Formula	Symmetry	System	Functional	Remark	Result	expt.
Hf4Ti4C5	R3m	Si substituting for C (site 3 of 3), 1 in 10	DFT (PBEsol)	-	ΔE_sub 1.9 eV	-
Cd2HgTe3	Cmc21	(100) surface, 13.8 Å film	DFT (PBEsol)	-	ionization potential (IP) 5.1 eV	-
Pd8CuSi2	Immm	(001) surface plane, 11.4 Å thick	r2SCAN meta-GGA	-	E_surf 1.5 J/m²	-
AgNCO	R-3	substitutional indium impurity at the silver site (InAg), 8.33% In doping	HSE03	-	calculated maximum gap around the Fermi energy 3.560 eV; calculated HOMO-LUMO energy gap ΔEHL 3.560 eV	-
In2Ga2SeTe3	P3m1	-	rev-vdW-DF2	-	a-axis lattice constant 4.151 Å; c lattice constant 17.10 Å	-
Y5SiSe4	I4/m	(100) surface plane, 4.5 Å thick	DFT (PBEsol)	-	WF 2.9 eV	-
AlICl6	P21	Te substituting for Cl (site 6 of 6), 1 in 24	DFT-LDA	-	net spin magnetic moment per cell 1.002 μB; highest spin moment of any atom 0.407 μB	-
Zr3Co2Cu3	P31m	neutral C interstitial, 24-atom cell	r2SCAN+rVV10	-	D(E) averaged from about 0.4 eV below to about 0.4 eV above EF 0.694 states/eV per atom	-
Ti2MoRu	P4/mmm	neutral ruthenium vacancy (VRu), pure-element reservoirs, 32-atom supercell	r2SCAN+rVV10	-	formation energy 3.5 eV	-
La2RuAlO6	R-3	(11-20) surface plane, 11.1 Å thick	r2SCAN+D3(BJ)-ATM	doubtful: it includes the strain energy of another functional's geometry	E_surf 1.5 J/m²	-
ScRhCuSi2	I-4m2	-	DFT (PBEsol)	-	minimum optical phonon frequency ω_min at the Γ point (imaginary modes negative) 135.3 cm-1	-
In4NP3	Pmm2	neutral phosphorus-on-indium antisite (PIn) (next to 1 N), pure-element reservoirs, 32-atom supercell	r2SCAN+D3(BJ)	-	formation energy 1.8 eV	-
HfAu5	C2/m	(100) surface, 17.6 Å film	BEEF-vdW	doubtful: it includes the strain energy of another functional's geometry	E_surf 0.9 J/m²	-
Ag	Fm-3m	(311) surface, 12.2 Å film	HSE06 hybrid DFT	-	WF 4.1 eV	Ag (Fm-3m): work function 4.64 eV
Zr3SiO8	I-42m	substitutional fluorine impurity at the oxygen site (FO) (4-fold site), 1 out of 32	DFT (PBEsol)	doubtful: the moment doesn't fit the electron count, so bands are partly filled on this k-mesh	calculated maximum gap around the Fermi energy 3.816 eV; calculated HOMO-LUMO energy gap ΔEHL 0.000 eV	-
Ti4CoZn3	P4/mmm	(110) surface plane, 8.5 Å thick	r2SCAN meta-GGA	doubtful	WF 4.2 eV	-
CaLa2ZrO6	R3	substitutional cerium impurity at the lanthanum site (CeLa) (site 2 of 2), 1 out of 6	HSE06 hybrid DFT	-	calculated HOMO-LUMO energy gap ΔEHL 3.557 eV; net spin magnetic moment per cell 1 μB; highest spin moment of any atom 0.975 μB	-
ZnSiO3 (zinc metasilicate)	Pnma	(100) surface plane, 9.8 Å thick	r2SCAN meta-GGA	-	calculated band gap Eg 3.2 eV	-
cubic barium disilicide	-	substitutional scandium impurity at the barium site (ScBa), 1 out of 8	r2SCAN meta-GGA	-	ΔE_sub 1.4 eV	-
Mg4LaZn8	C2/m	neutral zinc vacancy (VZn) (site 2 of 4), cell size N_atoms = 26	r2SCAN meta-GGA	-	D(E) averaged from about 0.4 eV below to about 0.4 eV above EF 0.322 states/eV per atom	-
SrGaAlS4	P4/nbm	(101) surface plane, 9.2 Å thick	PBEsol+D3(BJ)	-	ionization potential (IP) 6.0 eV	-
SnSbTe3	P21/m	sheet, number of layers: 2	r2SCAN+rVV10	-	D(E) averaged from about 0.2 eV below to about 0.2 eV above EF 0.468 states/eV per atom	-
BiSeI	P21/m	sheet, 1 layer	PBEsol+D3(BJ)	-	ionization potential (IP) 6.1 eV	BiSeI (Pnma): ionisation energy 6.3 eV (approximate, BiOI contamination on sample surface)
Cu2PS4	I-42m	-	DFT-LDA	doubtful: it includes the strain energy of another functional's geometry	formation energy -0.3 eV per atom	-
Sr3Au2Ga4	C2/m	-	r2SCAN meta-GGA	-	mean atomic volume 25 Å3/atom	-
CaGa2SiN4	I-42m	(100) surface plane, 12.3 Å thick	HSE06 hybrid DFT	-	E_vac − E_CBM 4.5 eV	-
PtPd3	P-6m2	(11-20) surface, 6.8 Å film	optB88-vdW	doubtful: it includes the strain energy of another functional's geometry	E_surf 2.0 J/m²	-
Y2ZrRh3	P-3m1	(10-10) surface plane, 16.3 Å thick	HSE06 hybrid DFT	-	D(E) averaged from about 0.2 eV below to about 0.2 eV above EF 0.374 states/eV per atom	-
K2CdO2	Pbcn	-	DFT (PBEsol)	-	calculated band gap Eg 1.4 eV	-
AlVO4 (aluminum vanadate)	P2/c	-	DFT (PBEsol)	-	calculated maximum gap around the Fermi energy 1.531 eV; calculated HOMO-LUMO energy gap ΔEHL 1.531 eV	-
PtNi2	-	(001) film, with a thickness of about 11 Å	HSE12s	doubtful: the cells may be in different spin or electronic states, so their differences needn't come from the stated change	WF 4.6 eV	-
Ga5NPAs3	Cm	-	WC	doubtful: it includes the strain energy of another functional's geometry	formation energy -0.3 eV per atom	-